Simulation summary

1. MnCo5Ga2 (100) (I4/mmm, #139), d_slab = 10.0 Å: HISS net moment 1.58 μB/atom
2. AgFeO2 (silver ferrite) (C2/c, #15), (001)-oriented surface, d_slab = 5.0 Å: HISS (remark: doubtful: the run may have ended in a false, metastable or unconverged electronic or spin state) net moment 0.75 μB/atom